Within HSE06 on r2SCAN geometries, an O atom (bonded to 1 In and 2 Zn; 3.29 Å from the defect) at an O vacancy (charge 0; the missing O was bonded to 2 Ga and 2 Zn; nearest metals Ga at 1.2 Å, Zn at 1.8 Å, Zn at 1.9 Å, Ga at 2.6 Å and Ga at 2.9 Å) in amorphous InGaZnO4 of low density (5.53 g/cm³) (remark: such values missed their lab check; a learned potential made the glass) is found to have a quadrupole coupling C_Q of ¹⁷O of 5.16 MHz.